- BiCa2Pd2, slab cut parallel to the (100) plane, about 8 Å thick, orientation given in the ordered crystal's axes, with strontium in place of the outermost calcium: DFT (r2SCAN) (remark: doubtful) DOS within ~0.2 eV of EF 0.327 states/eV per atom
- Ge8SSe2Te5 (space group Pm), neutral tellurium on the selenium site (Te_Se) (3-fold site), 32-atom host supercell: hybrid DFT (HSE06) calculated widest DOS gap near the Fermi level EF 0.665 eV, calculated energy of the lowest unoccupied state relative to the highest occupied state 0.665 eV
- MnFe2Co8Ni (space group Cmm2): DFT-PBEsol (remark: doubtful; without LO-TO splitting) top zone-centre optical mode 273 1/cm
- AlCaSiZn2(010) surface (space group Imm2), 12.3 Å thick film: DFT (LDA) (remark: doubtful: it includes the strain energy of another functional's geometry) surface energy per unit area 1.17 J/m2
- InNiBi (space group F-43m), Pt substituting for Ni, 1 in 8: DFT (r2SCAN) DOS within ~0.4 eV of EF 0.426 states/eV per atom
- Se4TaY (space group C2/c): r²SCAN-L calculated E_gap 0.31 eV
- As2PtSi3 (space group P1), palladium-for-platinum substitution (Pd_Pt) (site 2 of 2), sublattice concentration 1/6: hybrid DFT (HSE06) calculated widest DOS gap near the Fermi level EF 0.640 eV, calculated energy of the lowest unoccupied state relative to the highest occupied state 0.640 eV
- α-Cl3NY2: DSH calculated widest DOS gap near the Fermi level EF 5.993 eV, calculated energy of the lowest unoccupied state relative to the highest occupied state 5.993 eV
- As4Pd3Sr2Ti (space group P-4m2), neutral titanium on the palladium site (Ti_Pd) (5-fold site), supercell size: 40 atoms, reference: pure elements: DFT-PBEsol formation enthalpy 0.96 eV
- Al8MoTaTi2 (space group Pmm2), iron-for-aluminum substitution (Fe_Al) (site 3 of 8), sublattice concentration 1/16: BEEF-vdW DOS within ~0.4 eV of EF 0.534 states/eV per atom, spin polarization near the Fermi level -1.05 %, net magnetic moment of the simulation cell (spin only) 1.289 μB, largest local magnetic moment (spin contribution) 1.558 μB
- AgS4YZr (space group Imma), neutral sulfur monovacancy (V_S) (next to 1 Ag, 1 Y and 2 Zr), 28-atom host supercell: DFT (r2SCAN) mean outward displacement of first-shell atoms from the defect site -0.466 angstrom, largest atomic shift in the host crystal 1.950 angstrom
- As2PSc4Se (space group P2/m): PET-MAD-S 1.6 (machine-learned potential) V/N 20.1 Å³/atom
- Ir2PdNi (space group R-3m), (11-20) surface, 5.4 Å film: SOGGA calculated E_gap 0.00 eV
- HfN4Nb2W(11-20) surface (space group P-6m2), 5.9 Å thick film: r²SCAN+SOC (remark: doubtful: it includes the strain energy of another functional's geometry) surface energy per unit area 2.25 J/m2
- Gd3O12Sc4Y (space group Pm): SCAN+rVV10 magnetic moment per atom 1.05 μB per atom
- In2CrAlO6 (space group R3), F substituting for O (site 2 of 2), 8.33% F: DFT (r2SCAN) net magnetic moment of the simulation cell (spin only) 6.952 μB, largest local magnetic moment (spin contribution) 3.150 μB